Simulation summary

BaLa2PdO5 (P4/mbm), (201) surface
functional: r2SCAN meta-GGA
surface energy γ: 1.26 J/m2

K2Ag2SnSe4(100) surface (P2/c, #13)
functional: r2SCAN+rVV10
surface energy γ: 0.35 J/m2

MgRu2O6 (P42/mnm), (100) surface
functional: r2SCAN meta-GGA
surface energy γ: 1.25 J/m2

W3I7(11-1) surface (P21/c, #14)
functional: r2SCAN meta-GGA
surface energy γ: 0.09 J/m2

HfNi4P2(221) surface (P42/mnm, #136), treated as non-magnetic
functional: r2SCAN meta-GGA
surface energy γ: 1.88 J/m2

AcSn5(001) surface (Immm, #71)
functional: r2SCAN meta-GGA
surface energy γ: 0.57 J/m2

WC-type RuB(11-20) surface
functional: r2SCAN+rVV10
surface energy γ: 3.52 J/m2

YMn7O12(321) surface (Im-3, #204)
functional: r2SCAN meta-GGA
surface energy γ: 1.30 J/m2

(N3S4)(NO3) (P21/c, #14), (102) facet
functional: r2SCAN+rVV10
surface energy γ: 0.18 J/m2

ScGaN2 (Pna21), (210) surface
functional: r2SCAN meta-GGA
surface energy γ: 1.64 J/m2

NdGaSb2(114) surface (I-42d, #122)
functional: r2SCAN+rVV10
surface energy γ: 0.86 J/m2

hexagonal Ni3Sn(10-10) surface, treated as non-magnetic
functional: r2SCAN meta-GGA
surface energy γ: 1.47 J/m2

stannite Cu2ZnGeSe4 (I-42m), (001) surface
functional: r2SCAN+rVV10
surface energy γ: 0.53 J/m2

Sc3BO6 (Cmc21), (021) surface
functional: r2SCAN meta-GGA
surface energy γ: 1.07 J/m2

CaLaAl(10-12) surface (P63/mmc, #194)
functional: r2SCAN meta-GGA
surface energy γ: 0.92 J/m2

AlSb15Br48(111) surface (Cm, #8)
functional: r2SCAN+rVV10
surface energy γ: 0.16 J/m2